W5Mo2 (space group No. 69)
functional: DFT (PBEsol)
electronic density of states near the Fermi level (within about 0.2 eV): 0.530 states/eV per atom

(100) CoAuGeSi surface (space group No. 31), 7.1 Å thin film
functional: DFT (PBE)
electronic density of states near the Fermi level (within about 0.2 eV): 0.501 states/eV per atom

(010) W2MoGe2Si4 surface (space group No. 12), 9.1 Å thin film
functional: r2SCAN meta-GGA
electronic density of states near the Fermi level (within about 0.2 eV): 0.443 states/eV per atom

(100) Pd2PtCo3O6 surface (space group No. 12), 12.7 Å thin film
functional: DFT-LDA
electronic density of states near the Fermi level (within about 0.2 eV): 0.448 states/eV per atom

AlBSb2 (space group No. 160)
functional: r2SCAN+rVV10
electronic density of states near the Fermi level (within about 0.2 eV): 0.022 states/eV per atom

Co2NiSi6 (space group Immm), (100) surface, 5.7 Å film
functional: DFT (PBE)
electronic density of states near the Fermi level (within about 0.2 eV): 0.485 states/eV per atom

cuprostibite (dicopper antimonide), (001) surface, 6.1 Å thin film
functional: DFT (PBE)
electronic density of states near the Fermi level (within about 0.2 eV): 0.371 states/eV per atom

(010) Hf3CN2 surface (space group No. 71), 6.9 Å thin film
functional: DFT (PBEsol)
electronic density of states near the Fermi level (within about 0.2 eV): 0.246 states/eV per atom

(110) TaMo2SbN2 surface (space group No. 99), 8.7 Å thin film
functional: DFT (PBE)
electronic density of states near the Fermi level (within about 0.2 eV): 0.458 states/eV per atom

NiFe (space group R-3m), (11-20) surface, 4.9 Å film
functional: DFT (PBEsol)
electronic density of states near the Fermi level (within about 0.2 eV): 1.062 states/eV per atom
spin polarization around the Fermi energy: -64.12 %
largest atomic spin magnetic moment: 2.906 μB

Mn3Sn (space group No. 194)
functional: DFT (PBEsol)
remark: doubtful
electronic density of states near the Fermi level (within about 0.2 eV): 0.961 states/eV per atom
spin polarization around the Fermi energy: 19.12 %

(11-20) Cd2NF surface (space group No. 166), 5.2 Å thin film
functional: DFT (PBEsol)
electronic density of states near the Fermi level (within about 0.2 eV): 0.480 states/eV per atom